DFT results

At the transition-state theory on optB88-vdW//r²SCAN+rVV10 level, the reaction Ru(EtCp)2 → C14H17Ru* + H* (by C-H scission; Ru(EtCp)2 = bis(ethylcyclopentadienyl)ruthenium) at a full inhibitor layer of butylphosphonic acid (bound by BuPO3H2 → PC4H10O3* + ½ H2; 5.9 per nm²) on clean (110) surface of molybdenum (1.54 nm² cell, gas at 10 Pa) (remark: not checked against measurements; a surface atom is drawn up, over an unknown barrier; an inhibitor lifts off the surface, over an unknown barrier; from a constrained structure, not a true saddle; includes a rearrangement of the surface; its electronic state is in doubt; the inhibitors move aside, over an unknown barrier; with estimated vibrations) shows a log10 of the surface reaction rate constant relative to the adsorbed state, k in s⁻¹, T = 250 °C of -71.5.
According to LAK ΔSCF on r²SCAN geometries, an O atom (bonded to 2 Hf at 1.99 to 2.01 Å and 1 Ti at 2.36 Å; 2.0 Å from the defect's centre; 2.3 Å into the monoclinic HfO2(010) from the electrode's outer plane) at an O vacancy (4.2 Å into the monoclinic HfO2(010) from the electrode's outer plane) in a stack of TiN(001)/m-HfO2(010)/TiN(001) stack (remark: atoms' shifts narrowly missed their lab check; one small model of the interface; the stack has a lower, rebuilt form; atoms move off their sites; the shift's zero is unsure by a few tenths of an eV) has a BE(O 1s) − mean BE(O 1s in defect-free monoclinic HfO2(010), 3–5.5 Å from the metal) of -0.29 eV.
According to HSE06 on r²SCAN geometries, a Zn atom (bonded to 5 O; to 4 O without the defect; 2.57 Å from the defect) at interstitial H (charge +1; as a hydroxyl; nearest metals Zn at 2.4 Å, Zn at 2.5 Å, Zn at 2.6 Å, Zn at 2.6 Å and Zn at 2.7 Å) in In-Zn-O in the amorphous phase (In:Zn at. ratio 1:5) (remark: such values missed their lab check; a learned potential made the glass; includes a lasting rearrangement of the glass) has a ⁶⁷Zn quadrupolar coupling constant C_Q of -13.4 MHz.
At the RPBE ΔSCF on r²SCAN+rVV10 geometries level, an N atom (in C2H6NSi; bonded to 2 C and Si) of reacted SiH3(NMe2) (split into C2H7NSi (on Ru) and 2 × H (on Ru)) on Ru(0001)-(2×2) with 0.25 ML of O in hcp sites (coverage 0.99 per nm²) (remark: its lab check passed, but had no case like this; other products may be lower) shows a N 1s BE (vs. EF, one-point calibration to experiment) of 398.66 eV.
At the HSE06 level, the Mo_Si defect in ordered Ge0.25Si0.75 (P-4m2, tetragonal) (an ordered alloy, on the 1c site with 4 Si neighbours at a mean 2.36 Å) (remark: less sure for a partly filled d or f shell; a charge may not be stable; this method missed its lab check) shows a (0/−1) acceptor level above the valence band of 0.87 eV and a (0/−1) acceptor level below the conduction band of 0.05 eV.
According to B3LYP-D4/C-PCM, the fourth transition state in the aqueous cleavage of the Y-O bond of Y(OH)2(H2O)-OSi(OH)3 (a cluster model of a silicate of Y) by H2O2 (keeping its O-O bond) (3 further explicit waters, etchant at 1 mol/L, a path on which the metal first binds the new group; at this point: Y-O breaks) has an Y–O distance to the leaving group of 3.128 Å and a modulus of the imaginary frequency ωi of 88 1/cm.
At the ωB97X-D3(BJ) level, the first-order saddle point on the gas-phase reaction path from HfI4 + Si(NH2)4 to Hf(NHSi(NH2)3)I3 + HI (singlet path; second reactant: a molecular model of an amino group; surface modeled: silicon nitride) (remark: another of the model's groups binds in the highest saddle, which may lie too low) shows a modulus of the imaginary frequency ω‡ of 394 1/cm, a d(Hf–N) of the additional bond between the reactants of 2.34 Å, an order of the additional hafnium-nitrogen bond between the two reacting species from Mayer analysis of 0.52 and a net Hirshfeld charge on the first reactant moiety of -0.10 e.
According to B2GP-PLYP-D3(BJ)//ωB97X-D3(BJ), the gas-phase dissociative electron attachment e⁻ + SiH2Me → SiHMe + H⁻ (remark: not checked against measurements) has a 0 K thermochemical threshold energy of 2.38 eV.
According to r²SCAN, TiAs (P63/mmc) (r2SCAN structure) has a G/A (ballistic) across (0001) of 0.254 ×10¹⁵ S/m², a G/A (ballistic) across (10-10) of 0.334 ×10¹⁵ S/m², a G/A (ballistic) across (11-20) of 0.343 ×10¹⁵ S/m² and a G/A (ballistic) across (10-11) of 0.331 ×10¹⁵ S/m².
At the a collision-limit estimate on CCSD(T)//PBE0-D3(BJ) level, the gas-phase reaction GaBr3(OH2) → GaBr3 + H2O (remark: not checked against measurements) shows a log₁₀ of the upper-bound high-pressure-limit rate coefficient in s⁻¹ at 200 °C of 8.8, a log₁₀ of the upper-bound high-pressure-limit rate coefficient in s⁻¹ at 300 °C of 10.1 and a log₁₀ of the upper-bound high-pressure-limit rate coefficient in s⁻¹ at 400 °C of 11.0.
According to RPBE//r²SCAN+rVV10, TaCl5 adsorbed on clean (111) surface of copper (0.88 nm² cell) (remark: not checked against measurements) has a ΔE_ads for the molecularly adsorbed state (negative = stable) of 0.92 eV.
At the PBE0-D3(BJ) on r²SCAN+rVV10 geometries level, one HF molecule in a-SiOCN containing 11 at.% H (Si40O40N18C10H14 cell) (at one cell's bottleneck, centred 2.74 Å from the nearest atom of the undisturbed glass, closest contact H to O 2.33 Å) (remark: not checked against measurements; the glass is a bond-switching model; for the intact gas, which may also react with the glass) shows an ETS − E_gas for permeation (TS: highest point of the easiest path through the glass, gas: free-gas reference state) of -0.23 eV and an activation energy for diffusion, from the most stable site to the top of the easiest path through the glass of 0.35 eV.